Relaxed structures from a DFT study of Ti(CH3CH(CH3)O)4 adsorbed on Si-terminated C54-TiSi2(111) precovered with 2.8 CH3CH(CH3)O per nm²

They can include metastable forms and reference structures, such as a clean host or a free molecule. Learned potentials proposed many of the starting structures, and made any amorphous part.

A slab (C15H35O5Si64Ti32), relaxed in rev-vdW-DF2 with the first 40 atoms held:
151
Lattice="13.9682 0 0 -5.9337 13.0041 0 0 0 25" pbc="T T F"
Si 10.981 0.555 6
Si 1.509 2.181 6
Si 6.006 3.806 6
Si 10.502 5.432 6
Si 1.03 7.057 6
Si 5.526 8.683 6
Si -3.946 10.308 6
Si 0.551 11.934 6
Si 8.08 1.548 6.934
Si -1.392 3.174 6.934
Si 3.104 4.799 6.934
Si 7.601 6.425 6.934
Si -1.871 8.05 6.934
Si 2.625 9.676 6.934
Si 7.122 11.301 6.934
Si -2.35 12.927 6.934
Ti 13.449 0.798 7.256
Ti 3.977 2.423 7.256
Ti 8.473 4.049 7.256
Ti -0.999 5.674 7.256
Ti 3.498 7.3 7.256
Ti 7.994 8.925 7.256
Ti -1.478 10.551 7.256
Ti 3.019 12.176 7.256
Ti 6.051 0.165 8.19
Ti 10.548 1.791 8.19
Ti 1.076 3.416 8.19
Ti 5.572 5.042 8.19
Ti 10.068 6.667 8.19
Ti 0.597 8.293 8.19
Ti 5.093 9.918 8.19
Ti -4.379 11.544 8.19
Si 1.948 1.04 8.512
Si 6.445 2.666 8.512
Si 10.941 4.291 8.512
Si 1.469 5.917 8.512
Si 5.965 7.542 8.512
Si -3.506 9.168 8.512
Si 0.99 10.793 8.512
Si 5.486 12.419 8.512
Si 8.494 0.469 9.44
Si 12.992 2.071 9.437
Si 3.523 3.717 9.448
Si -1.455 6.959 9.441
Si 7.532 10.191 9.44
Si -1.92 11.85 9.447
Si 8.032 5.313 9.457
Si 3.05 8.579 9.468
Si 4.328 1.314 9.735
Si 8.84 2.923 9.721
Si -0.649 4.546 9.737
Si 3.86 6.172 9.725
Si 8.351 7.781 9.707
Si -1.135 9.429 9.717
Si 3.359 11.067 9.747
Si 7.859 12.67 9.701
Si 10.889 0.625 10.537
Si 0.944 7.164 10.541
Si 5.462 8.756 10.521
Si 0.472 12.028 10.513
Si 1.462 2.338 10.563
Si 5.898 3.885 10.553
Si -3.995 10.454 10.559
Si 10.483 5.521 10.67
Ti -3.16 8.065 11.037
Ti 6.8 1.51 11.13
Ti 11.33 3.11 11.123
Ti 1.829 4.809 11.101
Ti 6.332 6.381 11.112
Ti 1.34 9.647 11.108
Ti 5.872 11.246 11.136
Ti -3.64 12.945 11.071
Ti 13.389 0.845 11.897
Ti 8.436 4.136 11.907
Ti 3.413 7.415 11.89
Ti 7.927 8.959 11.893
Ti -1.57 10.662 11.936
Ti 3.884 2.566 11.953
Ti -1.134 5.749 11.984
Ti 2.934 12.269 11.987
Si -0.738 8.297 12.146
Si 4.65 0.2 12.196
Si 9.194 1.78 12.209
Si -0.177 3.384 12.205
Si 4.226 5.08 12.245
Si 8.813 6.594 12.156
Si 8.327 11.485 12.168
Si 3.72 9.914 12.395
Si 0.592 11.881 12.849
Si 11.113 0.473 12.889
Si 1.555 1.732 12.895
Si 6.154 3.746 12.909
Si 1.139 6.921 12.895
Si 5.642 8.492 12.87
Si -3.903 9.827 12.89
Si 10.481 4.513 13.436
O -2.32 5.779 13.714
O 3.525 10.949 13.793
O -2.676 10.432 13.924
O 2.768 2.299 13.963
H -1.722 7.56 14.505
H -2.693 12.397 14.574
H 2.542 4.243 14.651
H 1.754 10.328 14.69
H 9.501 2.119 14.82
C -2.142 6.622 14.915
H 9.784 7.367 14.882
O 10.66 3.841 14.954
C 2.772 10.645 14.999
C -2.757 11.391 15.032
C 2.617 3.229 15.089
H -4.933 11.479 15.139
H 3.444 8.583 15.166
H 2.254 12.74 15.226
H 0.451 3.02 15.263
H 4.771 3.302 15.324
H -0.194 5.757 15.289
H -0.621 11.198 15.326
C 9.904 2.803 15.594
C 10.504 6.933 15.592
H 8.085 3.982 15.678
C -1.125 5.971 15.836
C 3.441 9.51 15.758
C -4.071 11.245 15.78
C 2.696 11.923 15.817
H 11.678 1.595 15.893
C 1.357 2.901 15.875
C 3.874 3.11 15.93
C -1.548 11.141 15.915
H 10.061 6.038 16.049
H 4.481 9.774 16.007
H 3.707 12.223 16.131
H -1.521 5.033 16.247
H -4.187 10.221 16.169
H 1.396 1.866 16.25
H 3.952 2.099 16.36
C 8.733 3.408 16.358
H -3.282 7.674 16.386
H -1.609 10.143 16.378
C 10.868 2.04 16.49
H -4.083 11.941 16.633
H 1.275 3.58 16.737
H -0.886 6.658 16.663
H 2.893 9.317 16.693
H 2.078 11.767 16.715
H -1.499 11.899 16.712
H 8.129 2.612 16.82
H 3.848 3.842 16.751
H 10.345 1.236 17.028
H 11.312 2.722 17.232
H 9.093 4.077 17.156

A slab (C15H35O5Si64Ti32), relaxed in rev-vdW-DF2 with the first 40 atoms held:
151
Lattice="13.9682 0 0 -5.9337 13.0041 0 0 0 25" pbc="T T F"
Si 10.981 0.555 6
Si 1.509 2.181 6
Si 6.006 3.806 6
Si 10.502 5.432 6
Si 1.03 7.057 6
Si 5.526 8.683 6
Si -3.946 10.308 6
Si 0.551 11.934 6
Si 8.08 1.548 6.934
Si -1.392 3.174 6.934
Si 3.104 4.799 6.934
Si 7.601 6.425 6.934
Si -1.871 8.05 6.934
Si 2.625 9.676 6.934
Si 7.122 11.301 6.934
Si -2.35 12.927 6.934
Ti 13.449 0.798 7.256
Ti 3.977 2.423 7.256
Ti 8.473 4.049 7.256
Ti -0.999 5.674 7.256
Ti 3.498 7.3 7.256
Ti 7.994 8.925 7.256
Ti -1.478 10.551 7.256
Ti 3.019 12.176 7.256
Ti 6.051 0.165 8.19
Ti 10.548 1.791 8.19
Ti 1.076 3.416 8.19
Ti 5.572 5.042 8.19
Ti 10.068 6.667 8.19
Ti 0.597 8.293 8.19
Ti 5.093 9.918 8.19
Ti -4.379 11.544 8.19
Si 1.948 1.04 8.512
Si 6.445 2.666 8.512
Si 10.941 4.291 8.512
Si 1.469 5.917 8.512
Si 5.965 7.542 8.512
Si -3.506 9.168 8.512
Si 0.99 10.793 8.512
Si 5.486 12.419 8.512
Si 8.495 0.444 9.449
Si 12.992 2.07 9.434
Si 3.525 3.715 9.448
Si -1.468 6.955 9.432
Si 3.045 8.584 9.445
Si 7.533 10.185 9.447
Si -1.923 11.84 9.443
Si 8.033 5.312 9.458
Si 4.329 1.303 9.737
Si 8.837 2.912 9.705
Si -0.656 4.553 9.735
Si 3.853 6.178 9.732
Si 8.354 7.778 9.715
Si -1.121 9.425 9.727
Si 3.378 11.046 9.712
Si 7.863 12.666 9.706
Si 10.901 0.629 10.553
Si 1.471 2.32 10.573
Si 5.902 3.891 10.557
Si 0.973 7.194 10.571
Si 5.423 8.763 10.562
Si -3.976 10.443 10.561
Si 0.457 12.032 10.554
Si 10.473 5.511 10.69
Ti 6.796 1.515 11.113
Ti 11.32 3.102 11.106
Ti 1.825 4.81 11.096
Ti 6.319 6.387 11.11
Ti -3.146 8.053 11.059
Ti 1.345 9.678 11.078
Ti 5.86 11.255 11.122
Ti -3.624 12.933 11.078
Ti 13.351 0.825 11.909
Ti 8.428 4.119 11.885
Ti 3.408 7.406 11.949
Ti 7.927 8.947 11.912
Ti 2.939 12.263 11.886
Ti 3.893 2.527 11.966
Ti -1.148 5.715 12.008
Ti -1.541 10.634 11.954
Si 4.721 0.154 12.195
Si 9.204 1.759 12.178
Si -0.186 3.339 12.168
Si 4.256 5.038 12.204
Si 8.8 6.585 12.161
Si -0.662 8.258 12.167
Si 3.772 9.933 12.221
Si 8.339 11.475 12.16
Si 11.081 0.365 12.923
Si 1.549 1.675 12.909
Si 6.172 3.678 12.91
Si 1.075 6.597 12.91
Si 5.663 8.549 12.926
Si -3.889 9.835 12.896
Si 0.694 11.797 12.914
Si 10.374 4.475 13.471
O -2.353 5.652 13.76
O 2.352 7.238 13.881
O 2.768 2.28 13.958
O -2.666 10.417 13.953
H 2.465 4.21 14.649
H -1.575 7.315 14.639
H 2.877 9.076 14.643
H -2.762 12.395 14.561
H 9.04 2.262 14.729
H 9.911 7.418 14.884
O 10.438 3.783 14.989
C -2.127 6.428 14.999
C 2.468 8.13 15.041
H 0.422 8.847 14.957
C -2.784 11.397 15.041
C 2.604 3.202 15.086
H -4.964 11.393 15.149
H 0.46 2.859 15.311
H 4.754 3.413 15.279
H -0.311 5.34 15.446
H -0.642 11.312 15.353
H 4.407 7.261 15.457
C 9.536 2.814 15.554
C 10.535 6.889 15.62
H 7.906 4.234 15.73
C 1.122 8.4 15.68
H 11.143 1.378 15.762
C -4.091 11.21 15.793
C 1.385 2.808 15.905
C 3.884 3.154 15.899
C -1.254 5.619 15.942
C -1.571 11.219 15.933
H 9.963 6.05 16.039
C 3.468 7.486 15.984
H 0.686 7.476 16.085
H -4.162 10.19 16.202
H 1.498 1.781 16.288
H 4.036 2.144 16.312
H -1.772 4.703 16.253
C 10.36 1.841 16.381
C 8.464 3.53 16.365
H 3.061 6.546 16.391
H -3.201 7.592 16.436
H -1.59 10.228 16.414
H 1.254 9.112 16.51
H -4.134 11.922 16.632
H 3.828 3.871 16.732
H -1.566 11.991 16.718
H 9.719 1.043 16.785
H 7.751 2.8 16.779
H 1.278 3.488 16.763
H -1.018 6.218 16.835
H 3.691 8.165 16.821
H 10.842 2.365 17.222
H 8.918 4.085 17.201

A slab (C15H35O5Si64Ti32), relaxed in rev-vdW-DF2 with the first 40 atoms held:
151
Lattice="13.9682 0 0 -5.9337 13.0041 0 0 0 25" pbc="T T F"
Si 10.981 0.555 6
Si 1.509 2.181 6
Si 6.006 3.806 6
Si 10.502 5.432 6
Si 1.03 7.057 6
Si 5.526 8.683 6
Si -3.946 10.308 6
Si 0.551 11.934 6
Si 8.08 1.548 6.934
Si -1.392 3.174 6.934
Si 3.104 4.799 6.934
Si 7.601 6.425 6.934
Si -1.871 8.05 6.934
Si 2.625 9.676 6.934
Si 7.122 11.301 6.934
Si -2.35 12.927 6.934
Ti 13.449 0.798 7.256
Ti 3.977 2.423 7.256
Ti 8.473 4.049 7.256
Ti -0.999 5.674 7.256
Ti 3.498 7.3 7.256
Ti 7.994 8.925 7.256
Ti -1.478 10.551 7.256
Ti 3.019 12.176 7.256
Ti 6.051 0.165 8.19
Ti 10.548 1.791 8.19
Ti 1.076 3.416 8.19
Ti 5.572 5.042 8.19
Ti 10.068 6.667 8.19
Ti 0.597 8.293 8.19
Ti 5.093 9.918 8.19
Ti -4.379 11.544 8.19
Si 1.948 1.04 8.512
Si 6.445 2.666 8.512
Si 10.941 4.291 8.512
Si 1.469 5.917 8.512
Si 5.965 7.542 8.512
Si -3.506 9.168 8.512
Si 0.99 10.793 8.512
Si 5.486 12.419 8.512
Si 8.491 0.467 9.442
Si 12.993 2.071 9.438
Si 3.525 3.716 9.448
Si -1.456 6.96 9.44
Si 7.529 10.19 9.441
Si -1.918 11.851 9.449
Si 8.033 5.313 9.46
Si 3.048 8.578 9.464
Si 4.329 1.314 9.738
Si 8.84 2.923 9.723
Si -0.647 4.546 9.737
Si 3.862 6.17 9.721
Si 8.352 7.781 9.706
Si -1.136 9.431 9.716
Si 3.363 11.068 9.749
Si 7.858 12.669 9.702
Si 10.889 0.628 10.539
Si 0.942 7.161 10.538
Si 5.455 8.752 10.515
Si 0.48 12.022 10.522
Si 1.462 2.339 10.566
Si 5.899 3.888 10.556
Si -3.998 10.453 10.556
Si 10.482 5.522 10.667
Ti -3.162 8.068 11.037
Ti 6.796 1.511 11.13
Ti 11.333 3.114 11.126
Ti 1.832 4.811 11.101
Ti 6.333 6.385 11.119
Ti 1.343 9.642 11.103
Ti 5.861 11.242 11.144
Ti -3.642 12.944 11.071
Ti 13.381 0.85 11.898
Ti 8.444 4.132 11.915
Ti 3.413 7.409 11.88
Ti 7.932 8.959 11.889
Ti -1.568 10.663 11.939
Ti 3.88 2.572 11.955
Ti -1.131 5.753 11.981
Ti 2.932 12.271 11.986
Si -0.737 8.3 12.141
Si 4.632 0.207 12.193
Si 9.201 1.777 12.207
Si -0.175 3.387 12.207
Si 4.233 5.083 12.246
Si 8.814 6.595 12.157
Si 8.319 11.489 12.166
Si 3.686 9.901 12.425
Si 11.114 0.415 12.887
Si 1.553 1.719 12.897
Si 6.157 3.74 12.912
Si 1.143 6.939 12.892
Si 5.633 8.553 12.864
Si -3.907 9.847 12.888
Si 0.578 11.922 12.871
Si 10.509 4.521 13.427
O -2.32 5.815 13.702
O 3.185 10.83 13.803
O -2.669 10.43 13.921
O 2.748 2.317 13.969
H -1.754 7.607 14.492
H 2.41 4.267 14.596
H -2.597 12.38 14.606
H 9.685 2.075 14.811
O 10.735 3.859 14.943
C -2.154 6.66 14.902
H 9.759 7.371 14.877
C -2.717 11.371 15.046
H 4.817 11.375 14.968
C 2.547 3.274 15.066
C 3.773 11.028 15.11
H -4.886 11.574 15.126
H 8.858 0.021 15.228
H 0.396 2.949 15.256
H 4.691 3.495 15.298
H -0.193 5.823 15.273
H 4.349 8.939 15.368
H -0.6 11.041 15.353
C 10.072 2.765 15.587
C 10.486 6.942 15.582
H 11.933 1.675 15.787
H 8.184 3.815 15.756
C -1.123 6.032 15.823
C -4.047 11.281 15.774
C 2.956 12.097 15.817
C 1.31 2.898 15.867
C 3.808 3.26 15.908
C 3.757 9.713 15.877
C -1.533 11.043 15.937
H 10.06 6.035 16.031
H 2.723 9.347 15.974
H 1.922 11.745 15.96
H -4.223 10.258 16.142
H -1.504 5.093 16.247
H 1.409 1.877 16.27
C 11.118 2.046 16.427
H 3.953 2.268 16.365
C 8.895 3.28 16.404
H -3.312 7.678 16.384
H -1.661 10.05 16.397
H -0.887 6.732 16.641
H -4.033 11.961 16.64
H 1.192 3.594 16.71
H 3.732 4.011 16.709
H -1.441 11.794 16.737
H 3.39 12.316 16.803
H 8.364 2.441 16.88
H 4.178 9.861 16.883
H 10.675 1.193 16.96
H 11.543 2.739 17.171
H 9.242 3.965 17.194

A slab (C15H35O5Si64Ti32), relaxed in rev-vdW-DF2 with the first 40 atoms held:
151
Lattice="13.9682 0 0 -5.9337 13.0041 0 0 0 25" pbc="T T F"
Si 10.981 0.555 6
Si 1.509 2.181 6
Si 6.006 3.806 6
Si 10.502 5.432 6
Si 1.03 7.057 6
Si 5.526 8.683 6
Si -3.946 10.308 6
Si 0.551 11.934 6
Si 8.08 1.548 6.934
Si -1.392 3.174 6.934
Si 3.104 4.799 6.934
Si 7.601 6.425 6.934
Si -1.871 8.05 6.934
Si 2.625 9.676 6.934
Si 7.122 11.301 6.934
Si -2.35 12.927 6.934
Ti 13.449 0.798 7.256
Ti 3.977 2.423 7.256
Ti 8.473 4.049 7.256
Ti -0.999 5.674 7.256
Ti 3.498 7.3 7.256
Ti 7.994 8.925 7.256
Ti -1.478 10.551 7.256
Ti 3.019 12.176 7.256
Ti 6.051 0.165 8.19
Ti 10.548 1.791 8.19
Ti 1.076 3.416 8.19
Ti 5.572 5.042 8.19
Ti 10.068 6.667 8.19
Ti 0.597 8.293 8.19
Ti 5.093 9.918 8.19
Ti -4.379 11.544 8.19
Si 1.948 1.04 8.512
Si 6.445 2.666 8.512
Si 10.941 4.291 8.512
Si 1.469 5.917 8.512
Si 5.965 7.542 8.512
Si -3.506 9.168 8.512
Si 0.99 10.793 8.512
Si 5.486 12.419 8.512
Si 8.493 0.469 9.438
Si 12.992 2.071 9.435
Si 3.522 3.715 9.446
Si -1.456 6.958 9.441
Si 7.536 10.191 9.438
Si -1.919 11.85 9.447
Si 8.03 5.314 9.453
Si 3.05 8.576 9.469
Si 4.327 1.312 9.733
Si 8.839 2.923 9.717
Si -0.65 4.545 9.738
Si 3.86 6.171 9.724
Si 8.351 7.781 9.71
Si -1.135 9.427 9.72
Si 3.36 11.067 9.749
Si 7.859 12.67 9.695
Si 10.888 0.618 10.534
Si 0.942 7.162 10.539
Si 5.468 8.76 10.534
Si 0.467 12.022 10.53
Si 1.462 2.336 10.563
Si 5.896 3.885 10.551
Si -3.993 10.454 10.559
Si 10.481 5.521 10.673
Ti -3.16 8.064 11.039
Ti 6.796 1.51 11.126
Ti 11.325 3.106 11.123
Ti 1.827 4.805 11.097
Ti 6.33 6.38 11.109
Ti 1.335 9.644 11.104
Ti 5.887 11.25 11.117
Ti -3.638 12.945 11.07
Ti 13.392 0.842 11.89
Ti 8.423 4.144 11.895
Ti 3.411 7.402 11.893
Ti 7.918 8.959 11.898
Ti -1.565 10.661 11.939
Ti 3.884 2.559 11.953
Ti -1.137 5.74 11.986
Ti 2.941 12.271 11.986
Si 4.66 0.194 12.197
Si 9.175 1.792 12.198
Si -0.176 3.379 12.202
Si 4.226 5.07 12.241
Si 8.811 6.596 12.161
Si -0.738 8.291 12.152
Si 8.329 11.483 12.173
Si 3.727 9.891 12.36
Si 11.115 0.574 12.885
Si 1.556 1.723 12.894
Si 6.153 3.736 12.906
Si 1.135 6.897 12.889
Si 5.641 8.45 12.889
Si -3.902 9.82 12.889
Si 0.609 11.883 12.88
Si 10.445 4.518 13.444
O -2.32 5.743 13.73
O 3.594 11.031 13.676
O -2.684 10.433 13.927
O 2.765 2.292 13.966
H -1.669 7.503 14.527
H 2.476 4.231 14.646
H -2.736 12.399 14.573
H 9.194 2.281 14.752
H 1.465 9.782 14.802
C -2.119 6.579 14.934
H 9.828 7.378 14.893
O 10.555 3.841 14.97
C -2.783 11.394 15.034
C 2.595 3.223 15.089
C 3.267 10.972 15.091
H -4.962 11.443 15.136
H 2.913 8.834 15.225
H 0.441 2.927 15.287
H 4.746 3.389 15.305
H -0.199 5.656 15.306
H -0.644 11.251 15.339
H 2.713 11.909 15.286
C 2.381 9.78 15.413
C 9.678 2.867 15.561
C 10.536 6.931 15.608
H 5.198 11.826 15.589
H 8.012 4.247 15.711
H 5.139 10.045 15.665
H 11.322 1.477 15.797
C -4.096 11.226 15.78
C 1.357 2.851 15.89
C 3.863 3.157 15.918
C -1.126 5.891 15.852
C 4.574 10.967 15.872
C -1.574 11.167 15.921
H 10.069 6.054 16.074
H -4.195 10.201 16.171
H 1.443 1.821 16.272
H 3.989 2.148 16.345
H -1.551 4.959 16.251
C 10.531 1.936 16.409
C 8.588 3.569 16.359
H -3.229 7.676 16.394
H -1.613 10.165 16.377
H 2.093 9.812 16.475
H -4.122 11.924 16.631
H 1.256 3.532 16.749
H 3.812 3.885 16.741
H -0.871 6.561 16.688
H -1.549 11.92 16.723
H 9.914 1.135 16.843
H 7.893 2.829 16.785
H 4.371 11.018 16.953
H 11.007 2.496 17.23
H 9.026 4.151 17.186

A slab (C27H63O9Si64Ti33), relaxed in rev-vdW-DF2 with the first 40 atoms held:
196
Lattice="13.9682 0 0 -5.9337 13.0041 0 0 0 32.5" pbc="T T F"
Si 10.981 0.555 6
Si 1.509 2.181 6
Si 6.006 3.806 6
Si 10.502 5.432 6
Si 1.03 7.057 6
Si 5.526 8.683 6
Si -3.946 10.308 6
Si 0.551 11.934 6
Si 8.08 1.548 6.934
Si -1.392 3.174 6.934
Si 3.104 4.799 6.934
Si 7.601 6.425 6.934
Si -1.871 8.05 6.934
Si 2.625 9.676 6.934
Si 7.122 11.301 6.934
Si -2.35 12.927 6.934
Ti 13.449 0.798 7.256
Ti 3.977 2.423 7.256
Ti 8.473 4.049 7.256
Ti -0.999 5.674 7.256
Ti 3.498 7.3 7.256
Ti 7.994 8.925 7.256
Ti -1.478 10.551 7.256
Ti 3.019 12.176 7.256
Ti 6.051 0.165 8.19
Ti 10.548 1.791 8.19
Ti 1.076 3.416 8.19
Ti 5.572 5.042 8.19
Ti 10.068 6.667 8.19
Ti 0.597 8.293 8.19
Ti 5.093 9.918 8.19
Ti -4.379 11.544 8.19
Si 1.948 1.04 8.512
Si 6.445 2.666 8.512
Si 10.941 4.291 8.512
Si 1.469 5.917 8.512
Si 5.965 7.542 8.512
Si -3.506 9.168 8.512
Si 0.99 10.793 8.512
Si 5.486 12.419 8.512
Si 8.489 0.462 9.44
Si 12.998 2.066 9.44
Si -1.48 6.949 9.428
Si 3.062 8.584 9.441
Si -1.932 11.83 9.437
Si 3.522 3.711 9.451
Si 8.035 5.309 9.462
Si 7.54 10.185 9.451
Si 4.329 1.296 9.735
Si 8.839 2.922 9.719
Si -0.653 4.549 9.73
Si 3.86 6.172 9.741
Si 8.356 7.768 9.722
Si -1.132 9.426 9.693
Si 3.37 11.059 9.723
Si 7.866 12.663 9.714
Si 10.872 0.624 10.55
Si 1.487 2.307 10.588
Si 5.9 3.908 10.556
Si 0.981 7.18 10.552
Si 5.449 8.765 10.558
Si -4.032 10.414 10.554
Si 0.505 12.071 10.586
Si 10.465 5.517 10.692
Ti -3.161 8.045 11.039
Ti 6.785 1.552 11.066
Ti 11.322 3.102 11.104
Ti 1.826 4.814 11.112
Ti 6.326 6.389 11.116
Ti 1.353 9.668 11.052
Ti 5.843 11.26 11.11
Ti -3.603 12.899 11.114
Ti 13.348 0.844 11.91
Ti 8.447 4.137 11.918
Ti 7.94 8.979 11.891
Ti -1.59 10.604 11.897
Ti 3.911 2.493 11.968
Ti -1.15 5.713 12.002
Ti 3.42 7.392 11.954
Ti 2.909 12.259 11.961
Si -0.686 8.25 12.117
Si 4.809 0.112 12.184
Si 9.182 1.765 12.194
Si -0.176 3.346 12.168
Si 4.259 5.022 12.217
Si 8.816 6.623 12.195
Si 3.785 9.905 12.169
Si 8.263 11.501 12.182
Si 11.094 0.385 12.906
Si 1.553 1.655 12.929
Si 6.183 3.668 12.911
Si 1.067 6.665 12.9
Si 5.676 8.515 12.917
Si -3.833 10.093 12.927
Si 0.564 11.338 12.906
Si 10.475 4.457 13.451
O -2.332 5.729 13.722
O 2.319 7.282 13.915
O 1.773 12.02 13.899
O 2.78 2.274 13.956
H 2.713 9.22 14.503
H 2.588 4.226 14.621
H -1.676 7.453 14.591
H 7.835 0.878 14.772
H 9.789 1.907 14.874
O 10.772 3.729 14.919
H 9.822 7.391 14.861
H 0.276 8.853 14.93
C -2.156 6.528 14.958
C 2.38 8.283 14.988
H 5.471 0.208 15.054
C 2.643 3.217 15.074
H 7.903 10.023 15.081
H 5.904 11.463 15.051
C 1.686 12.851 15.106
H 0.473 3.043 15.243
H -5.701 12.495 15.205
H 4.798 3.245 15.321
H -0.267 5.564 15.419
H 4.38 7.605 15.447
H 3.751 12.374 15.539
C 10.176 2.634 15.617
H 7.737 6.069 15.579
C 10.478 6.878 15.582
C 1.036 8.506 15.648
H 6.009 5.693 15.747
C 0.302 12.793 15.725
H 12.092 1.635 15.773
H 8.245 3.596 15.827
C 1.376 2.921 15.86
C 3.892 3.088 15.925
C -1.226 5.796 15.91
H 6.586 7.377 15.927
H 5.558 9.954 15.933
H 9.967 5.986 15.97
C 3.43 7.797 15.965
C 7.633 10.583 15.999
C 6.142 10.886 15.959
H 0.022 11.757 15.973
C 2.772 12.345 16.036
C 6.825 6.322 16.136
H 0.683 7.587 16.135
H -4.418 11.607 16.068
C 8.477 11.85 16.074
H -1.682 4.859 16.246
H 1.399 1.891 16.253
H 2.563 11.304 16.331
C 11.28 1.974 16.435
H 3.941 2.087 16.383
H 3.101 6.864 16.45
H -3.323 7.554 16.434
H 1.145 9.278 16.425
C 9.02 3.145 16.466
H 6.234 0.379 16.656
H 1.3 3.615 16.711
H 3.876 3.841 16.728
H 3.604 8.553 16.747
H -1.032 6.43 16.789
H 5.841 11.472 16.842
H -2.444 10.363 16.885
H 2.818 12.959 16.948
H 10.895 1.103 16.986
H 8.563 2.324 17.042
H 8.242 12.412 16.994
O 7.92 9.742 17.103
H 11.691 2.69 17.163
H 9.378 3.905 17.178
H -1.476 8.919 17.284
C 7.012 6.119 17.636
C -1.83 9.887 17.667
H 7.353 5.081 17.819
H -0.953 10.524 17.861
H 4.954 5.616 18.122
O 8.038 6.972 18.12
H 5.335 7.356 18.235
C 5.724 6.344 18.422
Ti 8.436 8.716 18.465
O -3.723 8.818 18.692
H -3.766 11.542 18.779
C -2.642 9.695 18.945
H 5.133 9.96 18.896
H 6.933 11.804 19.042
H 5.908 6.236 19.5
C -3.132 11.023 19.515
H -1.998 9.202 19.701
H -2.282 11.677 19.764
O 7.548 9.32 19.93
C 5.193 9.851 19.991
C 6.955 11.658 20.133
H 4.95 8.812 20.253
H 4.441 10.511 20.449
H -3.721 10.855 20.427
C 6.594 10.215 20.475
H 7.962 11.905 20.497
H 6.238 12.355 20.593
H 6.632 10.09 21.575
